DFT results

Compound & Case & Functional & Interatomic distance between bonded iron and chlorine atoms [angstrom] \\
\hline
aqueous [FeCl$_{4}$]²⁻ ion & tetrahedral, quintet & B3LYP-D4/C-PCM with no outer waters & 2.358 \\